| crystal | case | method | remark | bond angle Si-O-Ge [degrees] |
|---|---|---|---|---|
| zinc-blende SiGe | F–O defect pair (F_i–O_i), an ordered alloy, charge -1, Cs symmetry, atom: the defect's O, with 1 Si and 1 Ge as neighbours | DFT-r2SCAN | the defect has a further local mode, which wasn't calculated | 127 |